Computed values

| formula | space group | theory | offset of the lowest direct gap above the band gap, calculated with the optimally tuned hybrid [eV] |
|---|---|---|---|
| CaAuO2 | C2/m | an optimally tuned hybrid (PBE-based, with a spin-orbit correction) | 0.13 |
| LiInSe2 | Pna21 | an optimally tuned hybrid (PBE-based, with a spin-orbit correction) | 0.00 |
| Ba4Ge2Te5Se3 | P1 | an optimally tuned hybrid (PBE-based, with a spin-orbit correction) | 0.00 |
| GeSi2O6 | C2 | an optimally tuned hybrid (PBE-based, with a spin-orbit correction) | 0.18 |
| CsAs5S8 | Cm | an optimally tuned hybrid (PBE-based, with a spin-orbit correction) | 0.34 |
| GeHf2O8Zr | #121 | an optimally tuned hybrid (PBE-based, with a spin-orbit correction) | 0.10 |
| Ag2MgSiTe4 | #121 | an optimally tuned hybrid (PBE-based, with a spin-orbit correction) | 0.00 |
| CdHIS | #186 | an optimally tuned hybrid (PBE-based, with a spin-orbit correction) | 0.00 |
| copper(I) tetracyanoborate | #215 | an optimally tuned hybrid (PBE-based, with a spin-orbit correction) | 0.14 |
| AgAlSiTe4 | #82 | an optimally tuned hybrid (PBE-based, with a spin-orbit correction) | 0.54 |
| Ba4Zr3O10 | I4/mmm | an optimally tuned hybrid (PBE-based, with a spin-orbit correction) | 0.16 |
| CdS | P63mc | an optimally tuned hybrid (PBE-based, with a spin-orbit correction) | 0.00 |